Crystal  Space group  Functional  Result
tetragonal Cs2CuMnBr6  P4/nmm, #129  r²SCAN+U+rVV10  dNN(Cu–Br) 2.47 Å; dNN(Mn–Br) 2.53 Å; dNN(Cs–Br) 3.69 Å
orthorhombic Fr2CoF5  Pmmm, #47  r²SCAN+U  dNN(Co–F) 1.89 Å; dNN(Fr–F) 3.15 Å
orthorhombic BaCaSi2  Pmc21, #26  r²SCAN  shortest Si–Si distance 2.45 Å; dNN(Ca–Si) 3.19 Å; dNN(Ba–Si) 3.32 Å
triclinic C16H16BrNO3  P-1, #2  r²SCAN+rVV10  dNN(C–H) 1.08 Å; dNN(C–N) 1.29 Å; dNN(C–O) 1.35 Å; shortest C–C distance 1.38 Å; dNN(C–Br) 1.91 Å
monoclinic K2CdHfSe4  P2/m, #10  r²SCAN+rVV10  dNN(Hf–Se) 2.70 Å; dNN(Cd–Se) 2.78 Å; dNN(K–Se) 3.15 Å
tetragonal SrZn2In2  I4/mmm, #139  r²SCAN  shortest Zn–Zn distance 2.46 Å; dNN(Zn–In) 2.81 Å; dNN(Sr–Zn) 3.41 Å
triclinic C20H8F6O6  P-1, #2  r²SCAN+rVV10  dNN(C–H) 1.08 Å; dNN(C–O) 1.20 Å; shortest C–C distance 1.21 Å; dNN(C–F) 1.34 Å
LaMg4Zn  P-62m  r²SCAN  dNN(Mg–Zn) 2.68 Å; dNN(La–Zn) 3.15 Å
monoclinic Tl3Tm2YS6  C2/m, #12  r²SCAN+rVV10  dNN(Tm–S) 2.70 Å; dNN(Y–S) 2.74 Å; dNN(Tl–S) 3.19 Å
orthorhombic Ba4Y2Cu5PdO14  Pmmm, #47  r²SCAN+U  dNN(Cu–O) 1.84 Å; dNN(Pd–O) 1.95 Å; dNN(Y–O) 2.38 Å; dNN(Ba–O) 2.75 Å
tetragonal CrPdAu6  P4/mmm, #123  r²SCAN  shortest Au–Au distance 2.88 Å; dNN(Cr–Au) 2.88 Å; dNN(Pd–Au) 2.88 Å
Sc4NiZn  F-43m  r²SCAN  dNN(Sc–Ni) 2.59 Å; shortest Zn–Zn distance 2.76 Å; dNN(Sc–Zn) 3.00 Å
orthorhombic Mn2FeSi  Pmmm, #47  r²SCAN  dNN(Mn–Fe) 2.53 Å; dNN(Mn–Si) 2.53 Å
hexagonal Zr5Al  P-62m, #189  r²SCAN  shortest Zr–Zr distance 3.01 Å; dNN(Zr–Al) 3.08 Å
tetragonal Ba2Au3Zn4Sn  P-4m2, #115  r²SCAN  dNN(Au–Zn) 2.65 Å; dNN(Zn–Sn) 2.75 Å; dNN(Ba–Zn) 3.52 Å
Pb3(SeO3)2I2  C2/c  r²SCAN  dNN(Se–O) 1.68 Å; dNN(Pb–O) 2.51 Å; dNN(Pb–I) 3.22 Å
orthorhombic Ca3Rh8B6  Fmmm, #69  r²SCAN  dNN(Rh–B) 2.11 Å; dNN(Ca–B) 2.94 Å; shortest Ca–Ca distance 3.10 Å
cubic Cu2MnTe2  F-43m, #216  r²SCAN  dNN(Cu–Te) 2.56 Å; dNN(Cu–Mn) 2.62 Å
Rb3BeF5  I4/mcm  r²SCAN  dNN(Be–F) 1.56 Å; dNN(Rb–F) 2.74 Å
rhombohedral Sr2Au3  R-3m, #166  r²SCAN  shortest Au–Au distance 2.74 Å; dNN(Sr–Au) 3.23 Å
cubic Mg8Sn3Si  Pm-3m, #221  r²SCAN  dNN(Mg–Si) 2.82 Å; dNN(Mg–Sn) 2.90 Å
CsZnPS4  P21/m  r²SCAN+rVV10  dNN(P–S) 2.04 Å; dNN(Zn–S) 2.28 Å; dNN(Cs–S) 3.50 Å
Mg5Zr7  Cm  r²SCAN  shortest Zr–Zr distance 3.07 Å; shortest Mg–Mg distance 3.09 Å
LuFe4Ge2  P42/mnm  r²SCAN  dNN(Fe–Ge) 2.42 Å; dNN(Lu–Ge) 2.92 Å
orthorhombic In2Ga3  Fdd2, #43  r²SCAN  shortest Ga–Ga distance 2.69 Å; dNN(In–Ga) 2.83 Å
monoclinic Cs(UO2)2(C2O4)2(OH)·H2O  P21/m, #11  r²SCAN+U  dNN(H–O) 0.97 Å; dNN(C–O) 1.25 Å; dNN(U–O) 1.77 Å; dNN(Cs–O) 3.10 Å
orthorhombic C2O2Cl2  Pbca, #61  r²SCAN+rVV10  dNN(C–O) 1.19 Å; dNN(C–Cl) 1.74 Å
rhombohedral Na4Y3BiO8  R-3m, #166  r²SCAN  dNN(Y–O) 2.29 Å; dNN(Bi–O) 2.38 Å; dNN(Na–O) 2.46 Å
BaUI6  Cc  r²SCAN+rVV10  dNN(U–I) 2.98 Å; dNN(Ba–I) 3.39 Å
cubic Ca3CdN  Pm-3m, #221  r²SCAN  dNN(Ca–N) 2.46 Å; dNN(Ca–Cd) 3.48 Å
tetragonal PtCu4Au3  I4/mmm, #139  r²SCAN  dNN(Cu–Au) 2.65 Å; dNN(Pt–Cu) 2.65 Å
monoclinic C13H11N  P21, #4  r²SCAN+rVV10  dNN(H–N) 1.01 Å; dNN(C–H) 1.08 Å; shortest C–C distance 1.39 Å; dNN(C–N) 1.39 Å